Computed values

the reaction HCHO* → HCO* + H* on Ir(111) precovered with 1.9 (EtCp) per nm², 1.61 nm² cell by harmonic transition-state theory on rev-vdW-DF2 (remark: this method missed its lab check on clean surfaces' barriers; the saddle is mainly another motion than the bond's breaking) → log10 of the rate constant of the forward reaction in s⁻¹ at 200 °C 12.2, log10 of the rate constant of the forward reaction in s⁻¹ at 300 °C 12.4, log10 of the rate constant of the forward reaction in s⁻¹ at 400 °C 12.4, base-10 logarithm of the per-site reverse rate constant in s⁻¹ at 300 °C and unit coverages 7.0
W adatom on Ti(0001) by transition-state theory on RPBE with PBEsol's prefactor (remark: the same calculation in r2SCAN+rVV10 missed its lab check on barriers; functionals disagree on its spin) → hopping rate per path in the easiest direction at 25 °C 3.7e+09 s⁻¹, hopping rate per path in the easiest direction at 100 °C 1.2e+10 s⁻¹, hopping rate per path in the easiest direction at 250 °C 4.9e+10 s⁻¹